DFT results

ordered Cs$_{0.5}$Rb$_{0.5}$HS in Pm, no. 6 / r2SCAN+SOC / orientationally averaged effective hole mass (harmonic average) 1.201 m_0